crystal & space group & functional & remark & result \\
\hline
YbCs$_2$Br$_3$Cl & Immm & PET-OMat-S (machine-learned potential) & - & Hill shear modulus 7.18 GPa; E$_{Hill}$ 18.50 GPa; highest Γ-point phonon frequency of the simulation cell 242.6 cm^-1; ΔH$_{mix}$ relative to Cs$_2$YbCl$_4$ (I4/mmm) and Cs$_2$YbBr$_4$ (I4/mmm) -8.265 meV atom⁻¹; Poisson's ratio (Voigt–Reuss–Hill average) 0.289; longitudinal sound velocity v$_l$ (polycrystalline) 2.361 km/s \\
Ga$_2$BaTe$_4$ & Cccm & r2SCAN & - & Hill shear modulus 13.81 GPa; E$_{Hill}$ 34.53 GPa; Poisson's ratio (Voigt–Reuss–Hill average) 0.250; longitudinal sound velocity v$_l$ (polycrystalline) 2.829 km/s; transverse sound velocity v$_t$ of the polycrystalline aggregate 1.633 km/s; Debye temperature from elastic constants 163.4 K \\
Ni$_2$PdPt & R$\bar{3}$m & EAM (force field) & - & Hill shear modulus 55.98 GPa; E$_{Hill}$ 152.0 GPa; C$_{11}$ 270.4 GPa; C$_{12}$ 143.9 GPa; C$_{13}$ 122.4 GPa; C$_{33}$ 282.9 GPa \\
Sc3Fe8Ga & R3m & PET-OMat-S (machine-learned potential) & - & Hill shear modulus 64.29 GPa; E$_{Hill}$ 152.7 GPa; C$_{11}$ 170.1 GPa; C$_{12}$ 38.44 GPa; C$_{13}$ 33.31 GPa; C$_{33}$ 181.7 GPa \\
Ti3MoCu2 & P4/mmm & EAM (force field) & doubtful: it relaxed to a cell whose proportions differ from the given one's by over 8% & Hill shear modulus 52.72 GPa; E$_{Hill}$ 139.0 GPa; C$_{11}$ 168.7 GPa; C$_{12}$ 108.0 GPa; C$_{13}$ 109.7 GPa; C$_{33}$ 153.6 GPa \\
Sc$_3$AsTe & P2$_1$/m & PET-OMat-S (machine-learned potential) & - & Hill shear modulus 34.58 GPa; E$_{Hill}$ 89.05 GPa; Poisson's ratio (Voigt–Reuss–Hill average) 0.288; longitudinal sound velocity v$_l$ (polycrystalline) 4.859 km/s; transverse sound velocity v$_t$ of the polycrystalline aggregate 2.653 km/s; Debye temperature from elastic constants 310.6 K \\
Ga$_2$MoTi$_3$ & Cmmm & PET-OMAD-S (machine-learned potential) & - & Hill shear modulus 57.93 GPa; E$_{Hill}$ 152.6 GPa; Poisson's ratio (Voigt–Reuss–Hill average) 0.317; longitudinal sound velocity v$_l$ (polycrystalline) 5.605 km/s; transverse sound velocity v$_t$ of the polycrystalline aggregate 2.901 km/s; Debye temperature from elastic constants 390.0 K \\
MnPbLi$_2$Cl$_6$ & R$\bar{3}$ & HSE06 & - & Hill shear modulus 12.19 GPa; E$_{Hill}$ 32.02 GPa; C$_{11}$ 46.19 GPa; C$_{12}$ 17.32 GPa; C$_{13}$ 20.38 GPa; C$_{33}$ 49.78 GPa \\
Ga$_4$Pt$_6$CaSr & P6/mmm & SevenNet-0 (machine-learned potential) & - & Hill shear modulus 33.54 GPa; E$_{Hill}$ 93.11 GPa; C$_{11}$ 169.8 GPa; C$_{12}$ 109.3 GPa; C$_{13}$ 121.4 GPa; C$_{33}$ 222.1 GPa \\
PbSnSSe & R3m & PBEsol & - & Hill shear modulus 32.17 GPa; E$_{Hill}$ 81.32 GPa; C$_{11}$ 98.01 GPa; C$_{12}$ 29.43 GPa; C$_{13}$ 44.78 GPa; C$_{33}$ 82.91 GPa \\
W2S2SeTe & Cm & PET-OMat-S+D3(BJ) (machine-learned potential) & - & Hill shear modulus 37.87 GPa; E$_{Hill}$ 93.43 GPa; Poisson's ratio (Voigt–Reuss–Hill average) 0.234 \\
Cu$_4$PdAg$_7$Ta$_4$ & I4mm & MACE-MPA-0 (machine-learned potential) & - & Hill shear modulus 37.77 GPa; E$_{Hill}$ 102.8 GPa; highest Γ-point phonon frequency of the simulation cell 182.0 cm^-1; ΔH$_{mix}$ relative to TaAg$_2$Cu (P4/mmm) and TaPd$_2$Cu (P4/mmm) 3.021 meV atom⁻¹; Poisson's ratio (Voigt–Reuss–Hill average) 0.360; longitudinal sound velocity v$_l$ (polycrystalline) 3.817 km/s \\
Cu$_3$Y$_3$Cd$_2$Mg & Amm2 & PET-MAD-S 1.6 (machine-learned potential) & - & Hill shear modulus 28.36 GPa; E$_{Hill}$ 73.98 GPa; highest Γ-point phonon frequency of the simulation cell 244.6 cm^-1; ΔH$_{mix}$ relative to MgYCu (P$\bar{6}$2m) and CdYCu (P$\bar{6}$2m) -6.893 meV atom⁻¹; Poisson's ratio (Voigt–Reuss–Hill average) 0.304; longitudinal sound velocity v$_l$ (polycrystalline) 4.016 km/s \\
Al$_2$Au$_3$ & Pnma & PET-OMat-S (machine-learned potential) & - & Hill shear modulus 27.38 GPa; E$_{Hill}$ 75.07 GPa; Poisson's ratio (Voigt–Reuss–Hill average) 0.371; longitudinal sound velocity v$_l$ (polycrystalline) 3.364 km/s; transverse sound velocity v$_t$ of the polycrystalline aggregate 1.524 km/s; Debye temperature from elastic constants 194.6 K \\
MgScAu2 & P63/mmc & PET-OMAD-S (machine-learned potential) & - & Hill shear modulus 39.29 GPa; E$_{Hill}$ 104.8 GPa; C$_{11}$ 159.8 GPa; C$_{12}$ 74.54 GPa; C$_{13}$ 68.72 GPa; C$_{33}$ 204.3 GPa \\
CuIrZr & Cmcm & MACE-MPA-0 (machine-learned potential) & - & Hill shear modulus 61.72 GPa; E$_{Hill}$ 164.5 GPa; Poisson's ratio (Voigt–Reuss–Hill average) 0.333; longitudinal sound velocity v$_l$ (polycrystalline) 4.643 km/s; transverse sound velocity v$_t$ of the polycrystalline aggregate 2.323 km/s; Debye temperature from elastic constants 303.0 K \\
Zn$_3$PtBa & Cmc2$_1$ & MACE-MPA-0 (machine-learned potential) & - & Hill shear modulus 17.56 GPa; E$_{Hill}$ 46.43 GPa; Poisson's ratio (Voigt–Reuss–Hill average) 0.322; longitudinal sound velocity v$_l$ (polycrystalline) 2.928 km/s; transverse sound velocity v$_t$ of the polycrystalline aggregate 1.500 km/s; Debye temperature from elastic constants 177.2 K \\
HgZn$_2$CdSe$_3$Te & Cm & PET-OMAD-S (machine-learned potential) & - & Hill shear modulus 19.37 GPa; E$_{Hill}$ 51.76 GPa; highest Γ-point phonon frequency of the simulation cell 199.5 cm^-1; ΔH$_{mix}$ relative to CdHg$_3$Se$_3$Te (R3m) and CdZn$_3$Se$_3$Te (R3m) 3.976 meV atom⁻¹; Poisson's ratio (Voigt–Reuss–Hill average) 0.336; longitudinal sound velocity v$_l$ (polycrystalline) 3.531 km/s \\
BiTaNa$_2$O$_6$ & R3 & MACE-MPA-0 (machine-learned potential) & - & Hill shear modulus 53.60 GPa; E$_{Hill}$ 139.0 GPa; C$_{11}$ 209.7 GPa; C$_{12}$ 60.11 GPa; C$_{13}$ 75.25 GPa; C$_{33}$ 182.5 GPa \\
Sn$_3$Mg$_6$Ba$_2$ & P$\bar{6}$2m & SevenNet-l3i5 (machine-learned potential) & - & Hill shear modulus 13.98 GPa; E$_{Hill}$ 36.88 GPa; C$_{11}$ 51.66 GPa; C$_{12}$ 24.70 GPa; C$_{13}$ 23.20 GPa; C$_{33}$ 59.67 GPa \\
In$_4$Au$_5$AgSb$_4$ & P$\bar{1}$ & SevenNet-l3i5 (machine-learned potential) & - & Hill shear modulus 9.46 GPa; E$_{Hill}$ 26.89 GPa; highest Γ-point phonon frequency of the simulation cell 139.1 cm^-1; Poisson's ratio (Voigt–Reuss–Hill average) 0.421; longitudinal sound velocity v$_l$ (polycrystalline) 2.677 km/s; transverse sound velocity v$_t$ of the polycrystalline aggregate 0.987 km/s \\
Cu$_4$Ni$_2$Pt & R3m & PET-OMat-S (machine-learned potential) & - & Hill shear modulus 70.34 GPa; E$_{Hill}$ 186.0 GPa; C$_{11}$ 303.6 GPa; C$_{12}$ 121.1 GPa; C$_{13}$ 108.8 GPa; C$_{33}$ 286.9 GPa \\
Zn$_3$Pt$_{12}$V & P4/mmm & PET-OMat-S (machine-learned potential) & - & Hill shear modulus 70.74 GPa; E$_{Hill}$ 190.6 GPa; C$_{11}$ 275.4 GPa; C$_{12}$ 176.1 GPa; C$_{13}$ 175.4 GPa; C$_{33}$ 262.9 GPa \\
TiRuIrAl & F-43m & MACE-MPA-0 (machine-learned potential) & - & Hill shear modulus 116.8 GPa; E$_{Hill}$ 303.8 GPa; C$_{11}$ 399.0 GPa; C$_{12}$ 180.2 GPa; C$_{44}$ 122.0 GPa; Poisson's ratio (Voigt–Reuss–Hill average) 0.300 \\
YRuZn2 & I4/mmm & PET-OMat-S (machine-learned potential) & - & Hill shear modulus 32.06 GPa; E$_{Hill}$ 87.27 GPa; C$_{11}$ 141.1 GPa; C$_{12}$ 108.3 GPa; C$_{13}$ 78.83 GPa; C$_{33}$ 133.7 GPa \\
GaIn$_3$Al$_2$N$_2$As$_4$ & Cm & PET-OMAD-S (machine-learned potential) & - & Hill shear modulus 24.63 GPa; E$_{Hill}$ 66.07 GPa; highest Γ-point phonon frequency of the simulation cell 537.2 cm^-1; Poisson's ratio (Voigt–Reuss–Hill average) 0.341; Vickers hardness (empirical model) 3.720 GPa; longitudinal sound velocity v$_l$ (polycrystalline) 4.362 km/s \\
Zn$_3$GeTe$_2$F$_6$ & C2 & PBEsol & - & Hill shear modulus 19.85 GPa; E$_{Hill}$ 51.35 GPa; Poisson's ratio (Voigt–Reuss–Hill average) 0.293 \\
Sn$_3$Au$_6$In$_2$Sr$_4$Ge$_5$ & Fmm2 & PET-OMAD-S (machine-learned potential) & - & Hill shear modulus 19.68 GPa; E$_{Hill}$ 53.88 GPa; highest Γ-point phonon frequency of the simulation cell 221.8 cm^-1; ΔH$_{mix}$ relative to Sr$_2$InAu$_3$Sn$_4$ (P$\bar{4}$m2) and Sr$_2$InAu$_3$Ge$_4$ (P$\bar{4}$m2) 4.065 meV atom⁻¹; Poisson's ratio (Voigt–Reuss–Hill average) 0.369; longitudinal sound velocity v$_l$ (polycrystalline) 3.246 km/s \\
NaK$_2$BP$_2$ & C2/m & r2SCAN & - & Hill shear modulus 9.67 GPa; E$_{Hill}$ 25.31 GPa; Poisson's ratio (Voigt–Reuss–Hill average) 0.309; longitudinal sound velocity v$_l$ (polycrystalline) 4.426 km/s; transverse sound velocity v$_t$ of the polycrystalline aggregate 2.328 km/s; Debye temperature from elastic constants 258.4 K \\
SnAlS$_2$ & I4/mcm & PET-OMat-S (machine-learned potential) & - & Hill shear modulus 13.85 GPa; E$_{Hill}$ 37.18 GPa; C$_{11}$ 57.39 GPa; C$_{12}$ 37.68 GPa; C$_{13}$ 14.00 GPa; C$_{33}$ 109.0 GPa \\
In$_3$PAs$_2$ & Pm & PBEsol & - & Hill shear modulus 26.96 GPa; E$_{Hill}$ 70.09 GPa; Poisson's ratio (Voigt–Reuss–Hill average) 0.300; Vickers hardness (empirical model) 4.071 GPa; longitudinal sound velocity v$_l$ (polycrystalline) 4.205 km/s; transverse sound velocity v$_t$ of the polycrystalline aggregate 2.248 km/s \\
Sn$_3$Ge$_2$S$_5$Se$_5$ & Cm & rVV10 & - & Hill shear modulus 17.81 GPa; E$_{Hill}$ 45.88 GPa; Poisson's ratio (Voigt–Reuss–Hill average) 0.288 \\